Simulation summary

Calculations on the Cl-O pair (Cl(O)–O(i)) in m-ZrO2 (charge -2, spin 1/2, on the O site with 3 Zr at a mean 2.09 Å, about C1 symmetry, nucleus: Cl with 4 Zr at 2.46 to 2.79 Å and 6 O at 2.52 to 2.81 Å, part of the defect, 2.48 Å from the atom with the most spin) with PBEsol on HSE06 geometries yield a quadrupole coupling eQVzz/h of ³⁵Cl of 11.7 MHz and a net spin on the atom (in its Voronoi cell) of 0.014 electrons. With r²SCAN+rVV10, we obtain for Sc-doped antipolar orthorhombic Pbca ZrO2 with 12.5% Sc on the cation sites and 3.12% charge-compensating O vacancies on the O sites (lattice-matched to the polar phase's (001) plane under -2% biaxial strain, own minimum-energy orientation, cation disorder from a single Zr28Sc4O62 SQS) a mean Bader charge of Sc of 2.12 e, a mean Bader charge of Zr of 2.68 e and a mean Bader charge of O of -1.35 e. With r²SCAN on r²SCAN+rVV10 geometries, we obtain for the adsorbed product of the step O-H* + O-AlMe(OiPr)* → (O)2Al(OiPr)* + CH4 (earlier: AlMe2(OiPr) monomer binds at O-H and loses Me as CH4) on hydroxylated α-Al2O3(0001) surface with 15.3 bridging OH groups per nm² (adsorbed at a surface density of 0.73 × 10¹⁴ per cm²) (remark: the product may have lower forms) a shift of the vacuum level by the adsorbate (relative to the adsorbate-free surface) of 0.58 eV. With TASK on r²SCAN geometries, we obtain for chlorine-doped ZnTe (F-43m) with a dopant concentration of 2.8×10²⁰ atoms/cm³ (1.56% of the tellurium replaced) (non-SOC calculation, ordered array of charge-neutral dopants, undoped r2SCAN+rVV10 cell parameters) (remark: the same calculation in HSE06 missed its lab check; the Fermi level is uncertain; the sampled k-points may miss some valleys) a Fermi level above the valence band edge of 2.999 eV and a rise of the absorption edge of 0.418 eV. With HSE06-D3(BJ)//r²SCAN+rVV10, we obtain for the ligand transfer F* + HBr → Br* + HF, which hands Br to a top In atom (originally bonded to 6 F) on (01-12) InF3 (lateral cell area of 1.17 nm²) (remark: r2SCAN+rVV10 missed its lab check on barriers; a more strongly bound state lies off this path) an overall barrier (largest rise from any state to a later one, desorption included) of 0.52 eV. With hybrid DFT (HSE06), we obtain for an N atom (bonded to 3 Si at 1.80 to 1.81 Å; 3.2 Å from the defect's centre; 1.0 Å into the 4H-SiC from the interface at the C face (000-1) of 4H-SiC) at interstitial H (charge -1; 0.2 Å into the amorphous SiO2 from the interface at the C face (000-1) of 4H-SiC) in a stack of nitrided 4H-SiC/SiO2 stack with (0001) and (000-1) interfaces (remark: one small model of the interface; atoms move off their sites) an intrinsic-atomic-orbital (IAO) charge of N (ground state) of -1.03 e. With LAK on r²SCAN geometries, we obtain for heavily selenium-doped 4H-SiC (P6_3mc) with 1.56% silicon-site substitution (7.6×10²⁰ cm⁻³) (periodically repeated neutral dopants, k site coordinated by 4 C, r2SCAN lattice constants of the pristine host, site symmetry 3m, no SOC) (remark: not checked against measurements; another form is close in energy, and other methods may prefer it) a band velocity relative to the undoped band's (corrected for the array's band folding, conduction band, at the level that one electron per dopant would reach) of 0.78, a spectral weight kept by the unfolded band (conduction band, at the level that one electron per dopant would reach) of 76 %, a share of the band on Se (conduction band, at the level that one electron per dopant would reach) of 17 % and a share of the band on the replaced atom before doping (conduction band, at the level that one electron per dopant would reach) of 1.0 %. With LAK on r²SCAN geometries, we obtain for a Zn atom (bonded to 4 O; to 5 O without the defect; 2.11 Å from the defect) at an O vacancy (charge +2; the missing O was bonded to 2 Ga and 1 Zn; nearest metals Ga at 2.1 Å, Zn at 2.1 Å, Ga at 2.5 Å, Zn at 2.8 Å and Ga at 3.1 Å) in amorphous gallium zinc oxide with an atomic Ga:Zn ratio of 2:1 (remark: such values missed their lab check; a learned potential made the glass; includes a lasting rearrangement of the glass; the sign means little, as η is near 1) a quadrupole coupling C_Q of ⁶⁷Zn of 19.9 MHz. Calculations on V_O in a-In-Ga-O (In:Ga = 1:1) (32 sites able to capture electrons sampled, EF − E_CBM = 0) with DFT (r2SCAN) (remark: a learned potential made the glass; not checked against measurements) yield a share of sites whose stable charge is 0 of 9 %. With transition-state theory on rev-vdW-DF2//r²SCAN+rVV10, we obtain for the etch step (*N)2SiF2 + HF(g) → (*N)SiF3 + *NH (HF breaking the Si-N back bond, with a neighbouring group of the surface as the proton's relay; once the site has reacted with 1 HF) on NH2/NH-terminated β-Si3N4(10-10) (4.5 NH2/nm², 4.5 NH/nm²) (periodic slab with a lateral area of 1.32 nm²) (remark: r2SCAN+rVV10 missed its lab check on barriers) a log10 of the rate of crossing the barrier in s⁻¹ (from the gas at 1 Torr, per free site, 250 °C) of -3.7, a log10 of the rate of crossing the barrier in s⁻¹ (from the gas at 1 Torr, per free site, 600 °C) of -1.0, a log10 of the rate constant of crossing the barrier in s⁻¹ (from the adsorbed state, 25 °C) of -13.2, a log10 of the rate constant of crossing the barrier in s⁻¹ (from the adsorbed state, 250 °C) of -2.1 and a log10 of the rate constant of crossing the barrier in s⁻¹ (from the adsorbed state, 600 °C) of 3.8. With G0W0@ωB97X-D3(BJ)//ωB97X-D3(BJ), we obtain for gaseous PH2(iPr) (name: isopropylphosphine) a binding energy of occupied level 7 (counted from the highest, with levels of like energy grouped) of 14.5 eV, a binding energy of occupied level 8 (counted from the highest, with levels of like energy grouped) of 15.2 eV, a binding energy of occupied level 9 (counted from the highest, with levels of like energy grouped) of 15.8 eV and a binding energy of occupied level 10 (counted from the highest, with levels of like energy grouped) of 18.7 eV. Calculations on a Zn atom (neighbours O at 1.89, 2.00 and 2.07 Å; H at 1.56 Å; nearest metal Zn at 2.71 Å; 1.56 Å from the defect) at an O vacancy holding one H (charge -1; as H on metal; the missing O was bonded to 2 In and 1 Zn; nearest metals In at 1.8 Å, In at 1.9 Å, Zn at 2.2 Å, Ga at 3.3 Å and Zn at 3.5 Å) in amorphous InGaZnO4 (cooled at 3 K/ps) with r²SCAN ΔSCF (remark: not checked against measurements; a learned potential made the glass; it may ionize in a larger cell; metals trap two of the electrons, and in HSE06 such forms are almost never as stable as charge +1; without the cell's charged background, about 0.2 eV higher per unit of positive charge) yield a core-level Zn 2p binding-energy shift (relative to its element's mean in the defect-free film) of 0.09 eV. Calculations on SnSSe over ZrS2 (S, Sn and Se planes from the bottom up) under AbC AbC-to-AbC BcA sliding (site order bottom to top, uppercase = anion, coherently strained layers) with r²SCAN+rVV10 (remark: not checked against measurements) yield a lattice constant of 3.706 Å, a biaxial strain of the ZrS2 layer of 0.79 %, a biaxial strain of the SnSSe (S-Sn-Se from the bottom) layer of -0.81 %, a magnitude of the electrostatic potential step across a lone SnSSe layer on this lattice of 0.303 V, a change in the electrostatic potential step (vacuum above minus below) of -13.2 mV and a switchable 2D polarization (half the magnitude of the change in the vertical dipole per area) of 0.058 pC/m. Calculations on the recoil ejection of HfCl from the surface of hydroxylated monoclinic HfO2(001), with 7.6 bridging OH per nm², then modified (OH replaced by Cl: 1.9 per nm²) (HfCl launched as a whole with 20.37 eV along the outward normal, its Hf having 5 bonds to surface O and lying 2.25 Å below the outermost atom, 1.06 nm² surface cell, T = 0 K, single trajectory) with r²SCAN molecular dynamics (remark: may be off, as the trajectory didn't conserve energy well) yield a gain in potential energy (at 301.93 fs) of 13.06 eV. Calculations on the decomposition of C2H6* into C2H5* and H* over Si/Ti-terminated TiSi2(131) in the C54 phase (lattice constants ordered a < b < c) with optB88-vdW//rev-vdW-DF2 (remark: the same calculation in rev-vdW-DF2 missed its lab check; the barrier may be too low, as DFT didn't follow the whole path) yield an activation barrier from the adsorbed reactant of 0.92 eV and an energy of the transition state relative to the gas-phase reactant of 0.30 eV. Calculations on an O atom (bonded to 4 In; 3.68 Å from the defect) at interstitial H (charge +1; as a hydroxyl; nearest metals In at 2.8 Å, Zn at 2.8 Å, In at 2.9 Å, Ga at 3.4 Å and In at 3.7 Å) in a-In–Ga–Zn–O with cation ratio In:Ga:Zn = 10:1:1 with HSE06 on r²SCAN geometries (remark: such values missed their lab check; a learned potential made the glass; includes a lasting rearrangement of the glass) yield a quadrupole coupling C_Q of ¹⁷O of -2.57 MHz. Calculations on a C atom (in a molecule with no bond to the surface; bonded to 3 H and C; one of 3 alike) of intact adsorbed GaEt3 on Ru(0001) surface with a monolayer of hydrogen adsorbed at fcc hollow sites (adsorbed at a surface density of 0.99 × 10¹⁴ per cm²) with r²SCAN ΔSCF on r²SCAN+rVV10 geometries (remark: its lab check passed, but had no case like this) yield a core-level C 1s binding energy (from the Fermi level, calibrated to one measured line) of 283.88 eV. With rev-vdW-DF2//r²SCAN+rVV10, we obtain for the reaction Mg* + 2 HCl(g) + 2 THF(g) → Mg vacancy holding 2 H + MgCl2(THF)2(g) at a top Mg atom (originally bonded to 5 O) on clean MgO(100) (lateral cell area of 1.41 nm²) (remark: not checked against measurements) an overall reaction energy per atom removed of -1.21 eV. Calculations on Hf0.5Zr0.5O2 (polar orthorhombic Pca2₁) doped with Sr on 3.12% of the cation sublattice and charge-balanced by vacancies on 1.56% of O sites ((111) film with εxx = εyy = -2% in the film plane, one Zr16Hf15SrO63 SQS supercell, homogeneous reversal via space group Pbcm, O atoms traversing the cation planes) with DFT-PBEsol (remark: the same calculation in r2SCAN+rVV10 missed its lab check; real films switch at far lower fields) yield an intrinsic coercive field from the path's steepest slope (forward) of 16.6 MV/cm and an intrinsic coercive field from the path's steepest slope (backward) of 19.4 MV/cm. With hybrid DFT (HSE06), we obtain for interstitial Si in beta-SiC (3C polytype, charge +3, spin 1/2, about C3v symmetry, nucleus: C with 4 Si at 1.87 to 1.91 Å, 4.73 Å from the atom with the most spin, mean of 3 alike) (remark: the cell is far too small for this state) a principal ¹³C hyperfine value (smallest in size) of 22.6 MHz, a principal ¹³C hyperfine value (middle in size) of 22.6 MHz, a principal ¹³C hyperfine value (largest in size) of 22.7 MHz and a core-polarization part of the isotropic ¹³C hyperfine coupling of 0.65 MHz. Calculations on a slab model of the monoclinic HfO2 (111) surface (P21/c, free-standing, 6 cation layers) (adsorbate-free, 2 Gd substituted for Hf and 1 O removed per 49 Å² cell, Gd one cation layer below the outermost) with r²SCAN+rVV10 (remark: not checked against measurements) yield a mean change on doping in the bond vectors of cation layer 1 (counted from the face near the dopants) of 0.44 Å, a mean change on doping in the bond vectors of cation layer 2 (counted from the face near the dopants) of 0.38 Å, a mean change on doping in the bond vectors of cation layer 3 (counted from the face near the dopants) of 0.14 Å, a mean change on doping in the bond vectors of cation layer 4 (counted from the face near the dopants) of 0.06 Å, a mean change on doping in the bond vectors of cation layer 5 (counted from the face near the dopants) of 0.03 Å and a mean change on doping in the bond vectors of cation layer 6 (counted from the face near the dopants) of 0.01 Å. Calculations on an ordered monolayer of the thiol C12H26S (R-SH → RS* + ½ H2, R = dodecyl) on bare Re(0001) (4.36 molecules per nm², 2 per cell) with r²SCAN+rVV10 on rev-vdW-DF2 geometries (remark: this kind of calculation missed its lab check; such changes were mostly too negative) yield a change in work function on coating of -1.71 eV. Calculations on gaseous SiMe2(OMe)2 (name: dimethoxydimethylsilane) with binary-encounter-Bethe (BEB) theory on G0W0 levels//ωB97X-D3(BJ) (remark: not checked against measurements) yield an electron energy at the peak of the ionization cross section of 78 eV. With r²SCAN on HSE06 geometries, we obtain for Fe on Ga's site next to interstitial N in wurtzite GaN (P63mc) (charge +1, spin 5/2, about C1 symmetry, nucleus: N with 1 N at 1.25 Å, 1 Fe at 1.90 Å and 1 Ga at 1.91 Å, part of the defect, 1.9 Å from the atom with the most spin) (remark: a state with opposed spins is lower; not HSE06's ground state; in a test radical the isotropic part was over 25% off the all-electron value) an isotropic ¹⁴N hyperfine coupling a of 8.93 MHz and an axial ¹⁴N hyperfine coupling b (A∥ = a + 2b) of 6.68 MHz.